DFT results

According to r²SCAN+rVV10, the band of the Si-O stretch of O bonded to Hf and Si (one mode per cell) at the reacting site before the step O-Hf(C5H5)(OH)2* + H2O → O-Hf(OH)3* + CpH (earlier: HfCp(NMe2)3 binds at O-H and loses NMe2 as HNMe2, then H2O replaces the grafted group's NMe2 with OH, releasing HNMe2 (twice)) on α-cristobalite SiO2(101) with 4.9 single silanols per nm² (1.6 nm² cell) (remark: such values missed their lab check in r2SCAN+rVV10) has a harm. freq. of 1058 1/cm and a harmonic frequency ω of the deuterated analog (D for H) of 1061 1/cm.

At the rev-vdW-DF2 level, the band of the C-C stretch of CH3 bonded to C (mixed with the rock of CH3 bonded to C; the higher in wavenumber of 2 such; 3 modes per cell) at the reacting site after the step Si-H* + Hf(NEtMe)4 → Si-Hf(NEtMe)3* + HNEtMe on Si(111) with each topmost Si atom capped by a single H (cell area 1.2 nm²) (remark: the product may have lower forms) shows an ω_harm (intensity-weighted mean) of 1041 1/cm.

According to RPBE at r²SCAN's lattice, Se(P)–P(In) in InP (indium(III) phosphide) (charge +1, C3v symmetry, local vibrational mode: the 3rd highest of 5, mostly of atoms other than the defect's P, 2-fold degenerate, in a phonon gap) (remark: its lab check passed, but had no case like this) has a harmonic vibrational frequency (64-site supercell, single k-point) of 278 1/cm.

According to r²SCAN+rVV10, the band of the C-N stretch of NH bonded to C and two Mo (mixed with the bend of CH bonded to two C and two Mo; one mode per cell) at the reacting site after the step aniline → NHPh* + H* (aniline dissociates at a bond to H) on clean Mo(110) (cell area 1.1 nm²) (remark: such values missed their lab check in r2SCAN+rVV10; the product may have lower forms) has a harm. freq. of 1203 1/cm.

At the PBEsol at r²SCAN's lattice level, Be(i)–Zn(Ga) in GaN (gallium(III) nitride) (charge +1, Cs symmetry, local vibrational mode: the 3rd highest of 7, in a phonon gap) (remark: its lab check passed, but had no case like this) shows a harm. freq. of 493 1/cm.

At the r²SCAN+rVV10 level, the band of the Si-Cl stretch of Cl bonded to Si (mixed with the skeletal bend at Si bonded to Cl, two O and Si; the lower in wavenumber of 2 such; one mode per cell) at the reacting site after the step O-H* + O-Si(SiCl3)Cl2* → (O)2Si(SiCl3)Cl* + HCl (earlier: Si2Cl6 binds at O-H and loses Cl as HCl; SiCl3 = trichlorosilyl) on a-InGaZnO4 surface at a coverage of 6.9 OH/nm² (cell area 1.2 nm²) (remark: such values missed their lab check in r2SCAN+rVV10; one small patch, and a learned potential made the glass; the product may have lower forms) shows a harm. freq. of 456 1/cm and a harmonic frequency ω of the deuterated analog (D for H) of 459 1/cm.

According to PBEsol at r²SCAN's lattice, F(i)–Sb(Si) in zinc-blende Si0.5Ge0.5 (an ordered alloy, charge 0, Cs symmetry, local vibrational mode: the 3rd highest of 5 found about its light atoms, in a phonon gap) (remark: its lab check passed, but had no case like this; the defect has a further local mode, which wasn't calculated) has a harmonic vibrational frequency (64-site supercell, single k-point) of 269 1/cm.

According to RPBE at r²SCAN's lattice, Si(Hf)–Si(Hf) in HfO2 (hafnium dioxide) (#29) (charge -2, C1 symmetry, local vibrational mode: the 2nd highest of 7) (remark: its lab check passed, but had no case like this) has a harm. freq. of 904 1/cm.